DFT results

monoclinic zirconium dioxide (P21/c), oxygen monovacancy paired with a substitutional lanthanum impurity at the zirconium site, charge +2, spin 1/2, on the O site with 3 Zr at a mean 2.09 Å, about C1 symmetry, nucleus: Zr with 7 O at 2.04 to 2.25 Å, 2.21 Å from the atom with the most spin
functional: r2SCAN on HSE06 geometries
remark: the isotropic part lacks core polarization; in a test radical the isotropic part was over 25% off the all-electron value
b(⁹¹Zr) (axial hf coupling, A∥ = a + 2b): 0.55 MHz